Computed values

Crystal	Case	Theory	Shortest Zn–Ir bond length between adsorbate and surface [angstrom]	Shortest O–Ir bond length between adsorbate and surface [angstrom]	Shortest C–Ir bond length between adsorbate and surface [angstrom]	d_max(Zn-O) within the adsorbate [angstrom]	d_max(O-C) within the adsorbate [angstrom]	r_max(C–C), adsorbate-internal bonds [angstrom]
Zn(hfac) adsorbed on Ir(111)	hfac: hexafluoroacetylacetonate	rev-vdW-DF2	2.55	2.09	2.16	2.23	1.40	1.55